Relaxed structures from a DFT study of the reaction Si-H* + Si(NMe2)4 → Si-Si(NMe2)3* + HNMe2 (ligand exchange on a hydrogen-ended surface) on Si(100)-(2×1), with one H on each dimer atom

They can include metastable forms, forms that only their symmetry keeps from distorting, and reference structures, such as a clean host or a free molecule. Many lattices were held, and may come from another functional. Learned potentials proposed many of the starting structures, and made any amorphous part.

A slab (6 C, 41 H, 3 N and 57 Si atoms), relaxed in r2SCAN+rVV10 with the first 32 atoms held:
107
Lattice="10.8715 0 0 0 10.8715 0 0 0 30" pbc="T T F"
H 0.806 0.806 6.005
H 6.239 0.804 6
H 1.912 1.912 6.005
H 7.35 1.914 6
H 3.524 3.524 6.005
H 8.957 3.522 6
H 4.63 4.63 6.005
H 10.068 4.632 6
H 0.804 6.239 6
H 6.242 6.242 6.005
H 7.348 7.348 6.005
H 1.914 7.35 6
H 3.522 8.957 6
H 8.959 8.959 6.005
H 4.632 10.068 6
H 10.066 10.066 6.005
Si 0 0 6.928
Si 5.436 0 6.928
Si 2.718 2.718 6.928
Si 8.154 2.718 6.928
Si 0 5.436 6.928
Si 5.436 5.436 6.928
Si 2.718 8.154 6.928
Si 8.154 8.154 6.928
Si 4.077 1.359 8.287
Si 9.513 1.359 8.287
Si 1.359 4.077 8.287
Si 6.795 4.077 8.287
Si 4.077 6.795 8.287
Si 9.513 6.795 8.287
Si 1.359 9.513 8.287
Si 6.795 9.513 8.287
Si 8.13 0.023 9.642
Si 5.462 2.691 9.643
Si 10.847 2.742 9.641
Si 8.176 5.412 9.643
Si 2.696 5.457 9.64
Si 0.021 8.132 9.642
Si 5.412 8.178 9.641
Si 2.741 10.849 9.643
Si 1.356 1.359 10.914
Si 4.078 4.073 10.911
Si 6.794 6.798 10.913
Si 9.51 9.514 10.916
Si 6.798 1.357 11.087
Si 9.508 4.071 11.084
Si 1.359 6.794 11.077
Si 4.081 9.516 11.084
Si 10.865 0.005 12.231
Si 2.718 2.716 12.225
Si 5.436 5.435 12.222
Si 8.148 8.16 12.23
Si 8.158 2.708 12.496
Si 10.868 5.434 12.472
Si 2.717 8.156 12.474
Si 5.446 10.867 12.493
Si 9.584 1.26 13.747
Si 4.001 1.435 13.719
Si 1.428 3.997 13.709
Si 6.715 4.154 13.719
Si 4.154 6.723 13.708
Si 9.435 6.873 13.706
Si 6.891 9.44 13.744
Si 1.277 9.587 13.708
Si 2.209 0.501 14.926
Si 0.517 2.204 14.935
Si 4.904 3.248 14.923
Si 3.208 4.944 14.918
Si 7.647 5.947 14.925
Si 5.945 7.637 14.932
Si 10.352 8.668 14.917
Si 8.642 10.38 15.037
H 7.949 2.275 15.926
H 5.844 0.076 15.955
H 2.567 0.129 16.327
H 0.209 2.576 16.347
H 5.249 2.904 16.331
H 2.838 5.316 16.317
H 8.018 5.597 16.329
H 5.574 7.948 16.343
H 10.788 8.225 16.271
H 9.019 3.392 16.79
C 8.25 2.618 16.922
H 4.758 9.987 16.971
C 5.55 10.748 16.991
H 5.109 0.801 17.395
H 7.373 3.1 17.381
Si 8.295 10.76 17.367
N 8.744 1.518 17.721
N 6.681 10.296 17.774
H 0.524 9.371 18.064
H 0.089 0.215 18.154
H 9.721 7.693 18.154
H 8.011 8.131 18.317
N 9.333 9.765 18.309
C 10.725 10.096 18.548
C 9.022 8.387 18.641
C 9.07 1.953 19.069
H 9.917 2.654 19.056
H 5.585 9.252 19.241
C 6.298 10.084 19.162
H 8.22 2.472 19.54
H 5.813 0.106 19.586
H 0.084 10.09 19.624
H 9.337 1.104 19.699
H 9.091 8.217 19.726
H 7.169 9.85 19.775

A slab (6 C, 41 H, 3 N and 57 Si atoms), relaxed in r2SCAN+rVV10 with the first 32 atoms held:
107
Lattice="10.8715 0 0 0 10.8715 0 0 0 30" pbc="T T F"
H 0.806 0.806 6.005
H 6.239 0.804 6
H 1.912 1.912 6.005
H 7.35 1.914 6
H 3.524 3.524 6.005
H 8.957 3.522 6
H 4.63 4.63 6.005
H 10.068 4.632 6
H 0.804 6.239 6
H 6.242 6.242 6.005
H 7.348 7.348 6.005
H 1.914 7.35 6
H 3.522 8.957 6
H 8.959 8.959 6.005
H 4.632 10.068 6
H 10.066 10.066 6.005
Si 0 0 6.928
Si 5.436 0 6.928
Si 2.718 2.718 6.928
Si 8.154 2.718 6.928
Si 0 5.436 6.928
Si 5.436 5.436 6.928
Si 2.718 8.154 6.928
Si 8.154 8.154 6.928
Si 4.077 1.359 8.287
Si 9.513 1.359 8.287
Si 1.359 4.077 8.287
Si 6.795 4.077 8.287
Si 4.077 6.795 8.287
Si 9.513 6.795 8.287
Si 1.359 9.513 8.287
Si 6.795 9.513 8.287
Si 8.134 0.024 9.643
Si 5.466 2.689 9.639
Si 10.845 2.738 9.641
Si 8.175 5.413 9.648
Si 2.693 5.462 9.636
Si 0.017 8.134 9.64
Si 5.413 8.176 9.64
Si 2.745 10.848 9.645
Si 1.351 1.352 10.913
Si 4.08 4.076 10.897
Si 6.796 6.805 10.921
Si 9.512 9.516 10.921
Si 6.807 1.362 11.088
Si 9.502 4.06 11.087
Si 1.351 6.795 11.072
Si 4.091 9.518 11.085
Si 2.712 2.726 12.201
Si 5.44 5.424 12.217
Si 8.141 8.178 12.244
Si 0 10.867 12.244
Si 5.465 0.001 12.492
Si 8.162 2.699 12.52
Si 10.857 5.43 12.463
Si 2.713 8.158 12.459
Si 4.005 1.447 13.675
Si 1.424 4 13.695
Si 6.707 4.154 13.739
Si 4.143 6.719 13.674
Si 9.421 6.863 13.696
Si 1.289 9.574 13.722
Si 9.596 1.238 13.771
Si 6.909 9.471 13.784
Si 2.249 0.505 14.904
Si 0.539 2.203 14.93
Si 4.872 3.245 14.916
Si 3.194 4.955 14.905
Si 7.623 5.97 14.933
Si 5.91 7.659 14.897
Si 10.373 8.615 14.923
Si 8.699 10.348 15.105
H 7.58 2.083 15.839
H 2.684 0.153 16.288
H 0.221 2.584 16.338
H 5.159 2.857 16.326
H 8.799 3.287 16.317
H 2.817 5.332 16.301
H 7.996 5.644 16.342
H 5.449 8.001 16.271
H 10.779 8.135 16.276
C 8.032 2.592 16.696
H 0.302 10.744 16.793
H 7.247 3.2 17.167
H 5.136 10.445 17.545
Si 8.517 10.801 17.475
N 8.595 1.638 17.613
C 0.325 10.421 17.837
H 0.985 9.545 17.897
H 6.021 1.04 18.018
H 6.159 8.264 18.07
N 7.123 10.139 18.232
N 9.862 10.118 18.299
C 5.864 10.858 18.26
H 0.789 0.366 18.417
H 7.9 8.189 18.373
H 9.895 3.011 18.542
C 6.988 8.744 18.604
C 9.129 2.267 18.807
H 5.412 10.806 19.261
H 8.344 2.786 19.377
H 9.587 1.522 19.46
H 6.787 8.638 19.681
H 10.273 8.625 19.741
C 9.855 9.639 19.668
H 8.845 9.629 20.074
H 10.467 10.29 20.311

A slab (6 C, 41 H, 3 N and 57 Si atoms), relaxed in r2SCAN+rVV10 with the first 32 atoms held:
107
Lattice="10.8715 0 0 0 10.8715 0 0 0 30" pbc="T T F"
H 0.806 0.806 6.006
H 6.239 0.804 6
H 1.912 1.912 6.006
H 7.35 1.914 6
H 3.524 3.524 6.006
H 8.957 3.522 6
H 4.63 4.63 6.006
H 10.068 4.632 6
H 0.804 6.239 6
H 6.242 6.242 6.006
H 7.348 7.348 6.006
H 1.914 7.35 6
H 3.522 8.957 6
H 8.959 8.959 6.006
H 4.632 10.068 6
H 10.066 10.066 6.006
Si 0 0 6.928
Si 5.436 0 6.928
Si 2.718 2.718 6.928
Si 8.154 2.718 6.928
Si 0 5.436 6.928
Si 5.436 5.436 6.928
Si 2.718 8.154 6.928
Si 8.154 8.154 6.928
Si 4.077 1.359 8.287
Si 9.513 1.359 8.287
Si 1.359 4.077 8.287
Si 6.795 4.077 8.287
Si 4.077 6.795 8.287
Si 9.513 6.795 8.287
Si 1.359 9.513 8.287
Si 6.795 9.513 8.287
Si 8.13 0.023 9.643
Si 5.463 2.691 9.643
Si 10.847 2.742 9.642
Si 8.176 5.412 9.644
Si 2.696 5.458 9.641
Si 0.022 8.132 9.643
Si 5.412 8.179 9.642
Si 2.741 10.85 9.645
Si 1.354 1.36 10.915
Si 4.079 4.073 10.912
Si 6.795 6.799 10.915
Si 9.509 9.513 10.917
Si 6.798 1.356 11.089
Si 9.508 4.071 11.085
Si 1.36 6.794 11.078
Si 4.082 9.516 11.085
Si 10.863 0.005 12.231
Si 2.718 2.716 12.226
Si 5.437 5.434 12.224
Si 8.147 8.16 12.235
Si 8.158 2.706 12.497
Si 10.869 5.435 12.474
Si 2.718 8.156 12.475
Si 5.447 10.866 12.496
Si 9.583 1.259 13.749
Si 4.001 1.435 13.721
Si 1.429 3.999 13.711
Si 6.716 4.152 13.72
Si 4.155 6.722 13.71
Si 9.436 6.873 13.71
Si 1.278 9.589 13.708
Si 6.891 9.44 13.752
Si 2.206 0.504 14.927
Si 0.515 2.207 14.936
Si 4.906 3.246 14.926
Si 3.21 4.944 14.921
Si 7.65 5.943 14.928
Si 5.946 7.634 14.938
Si 10.356 8.67 14.919
Si 8.643 10.381 15.046
H 5.855 0.159 15.964
H 8.092 2.308 15.973
H 2.559 0.131 16.33
H 0.202 2.577 16.346
H 5.254 2.899 16.333
H 2.838 5.318 16.32
H 8.021 5.582 16.329
H 5.573 7.942 16.349
H 10.804 8.231 16.27
H 4.752 9.987 16.877
C 8.28 2.594 17.013
H 9.032 3.395 17.007
C 5.533 10.754 16.974
H 5.067 0.772 17.426
H 7.347 3.021 17.413
Si 8.271 10.719 17.38
N 8.738 1.46 17.79
N 6.647 10.268 17.758
H 9.658 7.613 18.058
H 0.472 9.284 18.138
H 7.945 8.054 18.172
H 0.039 0.123 18.304
N 9.274 9.677 18.308
C 8.942 8.285 18.552
C 10.654 9.985 18.63
H 5.539 9.106 19.126
C 6.236 9.957 19.118
C 8.938 1.834 19.182
H 9.751 2.568 19.27
H 8.032 2.291 19.612
H 8.963 8.055 19.628
H 5.721 10.81 19.586
H 7.097 9.702 19.737
H 10.834 9.915 19.714
H 9.196 0.963 19.786

A slab (6 C, 41 H, 3 N and 57 Si atoms), relaxed in r2SCAN+rVV10 with the first 32 atoms held:
107
Lattice="10.8715 0 0 0 10.8715 0 0 0 30" pbc="T T F"
H 0.806 0.806 6.005
H 6.239 0.804 6
H 1.912 1.912 6.005
H 7.35 1.914 6
H 3.524 3.524 6.005
H 8.957 3.522 6
H 4.63 4.63 6.005
H 10.068 4.632 6
H 0.804 6.239 6
H 6.242 6.242 6.005
H 7.348 7.348 6.005
H 1.914 7.35 6
H 3.522 8.957 6
H 8.959 8.959 6.005
H 4.632 10.068 6
H 10.066 10.066 6.005
Si 0 0 6.928
Si 5.436 0 6.928
Si 2.718 2.718 6.928
Si 8.154 2.718 6.928
Si 0 5.436 6.928
Si 5.436 5.436 6.928
Si 2.718 8.154 6.928
Si 8.154 8.154 6.928
Si 4.077 1.359 8.287
Si 9.513 1.359 8.287
Si 1.359 4.077 8.287
Si 6.795 4.077 8.287
Si 4.077 6.795 8.287
Si 9.513 6.795 8.287
Si 1.359 9.513 8.287
Si 6.795 9.513 8.287
Si 8.13 0.023 9.642
Si 5.462 2.691 9.643
Si 10.847 2.742 9.641
Si 8.176 5.412 9.643
Si 2.696 5.458 9.64
Si 0.021 8.132 9.642
Si 5.412 8.178 9.641
Si 2.742 10.849 9.643
Si 1.356 1.36 10.913
Si 4.078 4.074 10.911
Si 6.795 6.799 10.914
Si 9.509 9.513 10.916
Si 6.797 1.356 11.087
Si 9.508 4.071 11.084
Si 1.36 6.795 11.077
Si 4.082 9.516 11.084
Si 10.865 0.006 12.228
Si 2.718 2.717 12.225
Si 5.437 5.435 12.222
Si 8.148 8.16 12.233
Si 8.158 2.707 12.494
Si 10.869 5.435 12.472
Si 2.719 8.156 12.474
Si 5.447 10.866 12.494
Si 9.584 1.26 13.744
Si 4.001 1.435 13.719
Si 1.428 3.999 13.709
Si 6.716 4.153 13.718
Si 4.155 6.723 13.708
Si 9.437 6.873 13.708
Si 6.892 9.44 13.748
Si 1.28 9.59 13.704
Si 2.206 0.504 14.925
Si 0.515 2.206 14.933
Si 4.906 3.248 14.923
Si 3.209 4.944 14.918
Si 7.65 5.943 14.925
Si 5.947 7.634 14.935
Si 10.358 8.67 14.915
Si 8.646 10.38 15.038
H 5.881 0.191 15.949
H 8.068 2.297 15.954
H 2.558 0.133 16.328
H 0.203 2.575 16.344
H 5.252 2.902 16.331
H 2.838 5.314 16.318
H 8.021 5.584 16.327
H 5.573 7.939 16.346
H 10.805 8.235 16.268
H 4.762 9.999 16.819
C 5.546 10.758 16.947
C 8.275 2.595 16.988
H 9.043 3.38 16.962
H 5.08 0.766 17.419
H 7.355 3.046 17.391
Si 8.272 10.716 17.369
N 6.65 10.243 17.729
N 8.715 1.463 17.776
H 9.717 7.635 18.071
H 0.493 9.338 18.129
H 7.994 8.038 18.162
H 0.027 0.168 18.297
N 9.287 9.691 18.303
C 8.982 8.294 18.552
C 10.663 10.025 18.623
H 5.524 9.053 19.054
C 6.224 9.9 19.076
C 8.923 1.844 19.165
H 9.755 2.557 19.249
H 8.028 2.329 19.587
H 8.995 8.071 19.63
H 5.706 10.743 19.56
H 7.077 9.626 19.697
H 10.845 9.958 19.706
H 9.154 0.972 19.777
